Calculated properties

With LDA, we obtain for molybdenum iron cobalt boride (Mo4FeCoB4) (P4/m) (ε_biax = +2% in the (110) plane) a net magnetization of 0.2 μB/atom. Calculations on gallium aluminum arsenide (Ga4Al3As7) (Cm) (Cm site ordering, fraction of unlike pairs = 43%) with PBE yield a ΔE_f of -0.4 eV/atom. With non-SCC DFTB (tight binding), we obtain for beta-Si3N4 (ε_[0001] = +2.25%, uniaxial) an elastic strain energy of 8.476 meV/atom and an applied uniaxial stress (σ > 0 for tension) of 11.41 GPa. With PBE0, we obtain for Mg3ZnO4 (P4/mmm) a computed band-gap energy of 5.0 eV. Calculations on tin lead silicide (Sn2Pb3Si3) (R3m) (ε_biax = -1% in the (0001) plane) with PBE yield a density of states within about 0.2 eV of the Fermi energy of 0.138 states/eV per atom, an elastic strain energy of 1.784 meV/atom and a direction-averaged in-plane stress σ_ip (positive for tension) of -0.885 GPa. With WC, we obtain for iron cobalt silicide (Fe3Co3Si2) (R3m) (remark: doubtful) a density of states within about 0.2 eV of the Fermi energy of 0.470 states/eV per atom and a spin polarisation near the Fermi level of -6.87 %. With PBE, we obtain for SnSi6C7 (R3m) (ε_biax = -2% in the (11-20) plane) a CBM effective mass of 0.40 mₑ. With GLLB-SC, we obtain for arsenopyrite-type RuSbS a computed minimum direct band gap of 1.547 eV. Calculations on ordered Rb0.4K0.6Cl (C2/m) with PBEsol yield a CBM effective mass of 0.38 mₑ. With PBE, we obtain for the Fe-Co-Ni compound Fe3Co2Ni (P4/mmm) (ε_biax = -1.5% in the (001) plane) an out-of-plane strain ε_⊥ for the (001) orientation of 2.448 %. With EAM (force field), we obtain for the Mg-Al compound Mg3Al4 (C2/m) (ε_biax = +1% in the (001) plane) (remark: doubtful: it relaxed to a cell whose proportions differ from the given one's by over 8%) a V/N of 19 Å^3/atom. Calculations on PbZnSSe (P4/mmm) with PBE+D3(BJ) yield a density of states within about 0.2 eV of the Fermi energy of 0.208 states/eV per atom and an average electron speed at the Fermi level of 6.997 10⁵ m/s.